Calculated properties

Compound & Symmetry & Theory & Result & experimental value \\
\hline
Lu-Pd-Pb compound Lu₂Pd₂Pb & P4/mbm & DFT (r2SCAN) & average Bader charge of Lu 1.64 e; average Bader charge of Pd -1.33 e; average Bader charge of Pb -0.62 e & - \\
rubidium lithium gallium fluoride (RbLiGaF₆) & Imma & DFT (r2SCAN) & calculated energy gap for the semiconducting spin direction 7.34 eV & - \\
barium yttrium fluoride (BaY₃F₁₁) & Pmma & DFT (r2SCAN) & energy offset between the first and second valence bands 0.00 eV & - \\
cadmium tin arsenide (Cd₂SnAs₄) & Pnma & r²SCAN+rVV10 & energy above the ground-state hull 15 meV atom⁻¹; atomisation energy per atom 2.77 eV/atom; density ρ 5.92 g/cm³; SOC-corrected formation energy -0.144 eV/atom & - \\
Hf2Mn3Ru & P63/mmc & DFT (r2SCAN) & formation energy per atom -0.31 eV/atom & - \\
Zr-Cu-In compound Zr₅CuIn₄ & P4/mmm & DFT (r2SCAN) & bulk modulus B0 104 GPa & - \\
FeIn₂Te₃Se & P1 & r²SCAN+rVV10 & shear elastic modulus 15.5 GPa; tensile modulus 39.7 GPa; transverse contraction ratio 0.28; density ρ 5.57 g/cm³; bulk modulus of elasticity 30.0 GPa; elastic anisotropy (universal index) 1.3 & - \\
Mn-Ru compound Mn₅Ru & C2/m & DFT (r2SCAN) & volume per atom 14.1 Å³ per atom & - \\
Cm4Rh3Cu & Pmm2 & DFT (r2SCAN) & Cm 6d partial density of states at the Fermi level per eV per Cm atom 0.60; Cm 5f partial density of states at the Fermi level per eV per Cm atom 0.088; Fermi-level DOS projected onto Rh 4d orbitals (per eV per Rh atom) 0.25; Fermi-level DOS projected onto Cu 3d orbitals (per eV per Cu atom) 0.077 & - \\
ordered Ni₃Ge₀.₂Si₀.₈ & P4/mmm & DFT (r2SCAN) & formation energy per atom -0.40 eV/atom & - \\
barium gold oxide (Ba₄AuO) & I4₁/a & hybrid DFT (HSE06) & calculated electronic band gap 0.00 eV & - \\
BaRh₆SiSb₃ & P6̄m2 & DFT (r2SCAN) & ε2 at 3 eV excluding the intraband (Drude) term 13; ε2 at 5 eV excluding the intraband (Drude) term 7.1 & - \\
Sc-Pd-Pt compound Sc₅PdPt₂ & Pbam & DFT (r2SCAN) & hyperbolic window width 0.00 eV; mean ε2 over 800–2500 nm (interband only, no Drude term) 36 & - \\
rubidium palladium oxide (Rb₂PdO₂) & Immm & r²SCAN shifted to the HSE06 gap & direct absorption onset at α = 1 μm⁻¹ 3.95 eV; calculated absorption onset relative to the band gap 0.94 eV; direct absorption onset at α = 10 μm⁻¹ 4.04 eV; direct optical absorption coefficient α at λ = 589 nm 0.00 per μm; photovoltaic efficiency limit of a 0.5 μm film from direct optical transitions 0.4 % & - \\
BiFeO₃ (bismuth iron oxide) & R3̄ & r²SCAN+U & energy above the ground-state hull 72 meV atom⁻¹; density ρ 6.66 g/cm³; SOC-corrected formation energy -1.392 eV/atom & BiFeO3 (rhombohedral R3c): density = 8.33 g/cm³ (powder, X-ray density, XRD Rietveld) \\
Ba-Pt-Ag compound Ba₆PtAg₃ & P2₁/c & DFT (r2SCAN) & volume per atom 42.7 Å³ per atom & - \\